| formula | symmetry | method | result |
|---|---|---|---|
| CuNiF4 | P21/c | r2SCAN+U | rms displacement u<sub>rms</sub> of Cu along [100] at T = 298 K 0.078 Å; rms displacement of Cu along the b axis at 298 K 0.086 Å; Cu c-axis RMS displacement at 298 K 0.088 Å; rms displacement u<sub>rms</sub> of Ni along [100] at T = 298 K 0.074 Å; rms displacement of Ni along the b axis at 298 K 0.078 Å; Ni c-axis RMS displacement at 298 K 0.077 Å |
| Mg<sub>2</sub>HgZnSe<sub>4</sub> | I-42m, #121 | r2SCAN+rVV10 | Mg c-axis RMS displacement at 298 K 0.127 Å; Mg RMS displacement ⊥ c at 298 K 0.127 Å; Hg c-axis RMS displacement at 298 K 0.176 Å; Hg RMS displacement ⊥ c at 298 K 0.151 Å; Zn c-axis RMS displacement at 298 K 0.128 Å; Zn RMS displacement ⊥ c at 298 K 0.126 Å |
| CaHfN2 | R-3m | DFT (r2SCAN) | Ca c-axis RMS displacement at 298 K 0.063 Å; Ca RMS displacement ⊥ c at 298 K 0.064 Å; Hf c-axis RMS displacement at 298 K 0.056 Å; Hf RMS displacement ⊥ c at 298 K 0.056 Å; N c-axis RMS displacement at 298 K 0.063 Å; N RMS displacement ⊥ c at 298 K 0.064 Å |
| As<sub>2</sub>S<sub>5</sub> (diarsenic pentasulfide) | C2/c, #15 | r2SCAN+rVV10 | rms displacement u<sub>rms</sub> of As along [100] at T = 298 K 0.146 Å; rms displacement of As along the b axis at 298 K 0.186 Å; As c-axis RMS displacement at 298 K 0.146 Å; rms displacement u<sub>rms</sub> of S along [100] at T = 298 K 0.161 Å; rms displacement of S along the b axis at 298 K 0.220 Å; S c-axis RMS displacement at 298 K 0.145 Å |